Computed values

1. Al₇BN₈ (No. 8), indium substituting for boron, chemically ordered alloy: HSE06 distance from the In atom to its nearest neighbour, N (charge 0) 2.11 Å, displacement of the In atom from the lattice site (charge 0) 0.08 Å, distance from the In atom to its nearest neighbour, N (charge -2) 2.20 Å, displacement of the In atom from the lattice site (charge -2) 0.23 Å